DFT results

formula; space group; functional; remark; average electron effective mass [mₑ]
Hf3ZrSe8; C2/m; r²SCAN+D3(BJ); doubtful; 0.48
NaH4BO4; #14; PBE+D3(BJ); -; 0.55